DFT results

* a-HfO2/a-In2O3 stack, O atom (bonded to 3 Hf at 1.95 to 2.63 Å; 1.7 Å into the amorphous HfO2 from the interface) in a stack: HSE06 ΔSCF (remark: atoms' shifts narrowly missed their lab check; one small model of the interface; includes this model's interface dipole) core-level O 1s binding-energy shift (relative to the mean line inside the amorphous In2O3) -0.47 eV
* a-InZnO (In:Zn = 1:3), O atom (neighbours Zn at 1.97 Å (which has 4 O), Zn at 1.98 Å (4 O), In at 2.09 Å (5 O), Zn at 2.37 Å (4 O); 2.52 Å from the defect) at an O vacancy holding one H (charge +1; as H on metal; the missing O was bonded to 1 In and 3 Zn; nearest metals Zn at 1.9 Å, Zn at 2.0 Å, In at 2.3 Å, Zn at 2.4 Å and Zn at 3.1 Å): LAK ΔSCF on r2SCAN geometries (remark: not checked against measurements; a learned potential made the glass; without the cell's charged background, about 0.2 eV higher per unit of positive charge) core-level O 1s binding-energy shift (relative to its element's mean in the defect-free film) 0.13 eV
* amorphous multicomponent oxide with In, Ga and Zn cations in a mole ratio of 10:1:1, O atom (neighbours In at 2.10 Å (which has 5 O), In at 2.10 Å (5 O), In at 2.19 Å (6 O)), melt-quench model no. 2, without defects: LAK ΔSCF on r2SCAN geometries (remark: not checked against measurements; a learned potential made the glass) core-level O 1s binding-energy shift (relative to its element's mean in the defect-free film) -0.23 eV
* pristine TiN(100), O atom (bonded to C, and to Ti of the surface) of intact adsorbed butanal, θ = 0.86 nm⁻²: PBEsol ΔSCF on r2SCAN+rVV10 geometries (remark: not checked against measurements) core-level O 1s binding-energy shift (relative to O bonded to C in gaseous butanal, after adding the adsorbate-free surface's work function) -4.76 eV